1. AgCdInS3 (space group Cm, monoclinic): r²SCAN and r²SCAN+rVV10 highest LO frequency of the IR-active modes 356 cm-1
2. Ca5Zr3F22 (space group P21212): DFT (r2SCAN) highest LO frequency of the IR-active modes 604 cm-1
3. BaNb2F12 (space group P1, triclinic): DFT (r2SCAN) highest LO frequency of the IR-active modes 730 cm-1
4. Ga3AlO6 (space group P-1, triclinic): DFT (r2SCAN) highest LO frequency of the IR-active modes 816 cm-1
5. Ba5P4 (space group Pnma, orthorhombic): r²SCAN and r²SCAN+rVV10 highest LO frequency of the IR-active modes 368 cm-1
6. wolframite-type FeNbO4: r²SCAN+U and HSE06 highest LO frequency of the IR-active modes 847 cm-1
7. Fe2Cr(PO4)3 (space group R-3c, rhombohedral): r²SCAN+U and HSE06 highest LO frequency of the IR-active modes 1291 cm-1
8. La2Mo2O7 (space group Pnnm, orthorhombic): r²SCAN+U and HSE06 highest LO frequency of the IR-active modes 801 cm-1
9. Rb2ZnBr4 (space group P21/c, monoclinic): r²SCAN and r²SCAN+rVV10 highest LO frequency of the IR-active modes 243 cm-1
10. Sr2BiCrO6 (space group C2/m, monoclinic): r²SCAN+U and HSE06 highest LO frequency of the IR-active modes 699 cm-1
11. VOF (space group P21, monoclinic): r²SCAN+U and HSE06 highest LO frequency of the IR-active modes 783 cm-1
12. Cu2InAlSe3S (space group P1): DFT (r2SCAN) highest LO frequency of the IR-active modes 423 cm-1
13. cubic Li3Bi: DFT (r2SCAN) highest LO frequency of the IR-active modes 317 cm-1
14. CdZnS2 (space group I-42d, tetragonal): DFT (r2SCAN) highest LO frequency of the IR-active modes 331 cm-1
15. BaHf2O5 (space group C2/m): DFT (r2SCAN) highest LO frequency of the IR-active modes 818 cm-1
16. Sb3AsSe6 (space group P21/m, monoclinic): r²SCAN and r²SCAN+rVV10 highest LO frequency of the IR-active modes 252 cm-1
17. C4H7LiO2 (space group P21/c, monoclinic): r²SCAN and r²SCAN+rVV10 highest LO frequency of the IR-active modes 3095 cm-1
18. La2MoO6 (space group P21/c, monoclinic): DFT (r2SCAN) highest LO frequency of the IR-active modes 705 cm-1
19. KHC3O2 (space group P21/c): DFT (r2SCAN) highest LO frequency of the IR-active modes 3118 cm-1
20. SrNi(SO4)2 (space group R-3, rhombohedral): r²SCAN+U and HSE06 highest LO frequency of the IR-active modes 1211 cm-1
21. Hf3TiS8 (space group R-3m, rhombohedral): r²SCAN and r²SCAN+rVV10 highest LO frequency of the IR-active modes 345 cm-1
22. MgSc2F8 (space group C2/m, monoclinic): DFT (r2SCAN) highest LO frequency of the IR-active modes 736 cm-1
23. BaWO4-II: DFT (r2SCAN) highest LO frequency of the IR-active modes 923 cm-1
24. AgZn2BO4 (space group I-42m, tetragonal): DFT (r2SCAN) highest LO frequency of the IR-active modes 972 cm-1
25. CdSbS2Cl (space group Pnma, orthorhombic): DFT (r2SCAN) highest LO frequency of the IR-active modes 340 cm-1
26. Al5Sb3Se3 (space group Pmm2): r²SCAN and r²SCAN+rVV10 highest LO frequency of the IR-active modes 418 cm-1
27. CoZrSbO6 (space group P42nm, tetragonal): r²SCAN+U and HSE06 highest LO frequency of the IR-active modes 785 cm-1
28. BaCaAl4O8 (space group Imm2): DFT (r2SCAN) highest LO frequency of the IR-active modes 953 cm-1
29. nadorite (PbSbO2Cl): DFT (r2SCAN) highest LO frequency of the IR-active modes 603 cm-1
30. Y2Ge2O7 (space group C2/m, monoclinic): DFT (r2SCAN) highest LO frequency of the IR-active modes 1006 cm-1
31. antifluorite Rb2Te (space group Fm-3m, cubic): r²SCAN and r²SCAN+rVV10 highest LO frequency of the IR-active modes 113 cm-1
32. Ag4SiO4 (space group P42/n, tetragonal): DFT (r2SCAN) highest LO frequency of the IR-active modes 920 cm-1